Simulation summary

r2SCAN+U run on BiMnO(PO4) (P-1) finished: vibrational free energy (50 K) = 76 meV/atom, vibrational free energy (100 K) = 74 meV/atom, vibrational free energy (200 K) = 63 meV/atom, vibrational free energy (298 K) = 46 meV/atom, vibrational free energy (600 K) = -42 meV/atom, vibrational free energy (1000 K) = -213 meV/atom
r2SCAN run on FeAl6 (Cmcm) finished: vibrational free energy (50 K) = 48 meV/atom, vibrational free energy (100 K) = 46 meV/atom, vibrational free energy (200 K) = 36 meV/atom, vibrational free energy (298 K) = 16 meV/atom, vibrational free energy (600 K) = -84 meV/atom, vibrational free energy (1000 K) = -275 meV/atom